Formula & Symmetry & Theory & Result \\
\hline
Be$_2$CaO$_{10}$Si$_2$Y$_2$ & P2$_1$/c & r2SCAN & mean atomic volume 11 Å³/atom \\
(10$\bar{1}$1)-oriented LaNaO$_6$Ti$_2$ surface & R3 & r2SCAN & surface energy γ 1.3 J/m2 \\
CsSe$_{12}$Zr$_9$ & P$\bar{6}$2m & r2SCAN & heat of formation -1.4 eV/atom \\
(310)-oriented Be$_{20}$PoS$_{19}$ surface & I$\bar{4}$ & r2SCAN & surface energy γ 0.6 J/m2 \\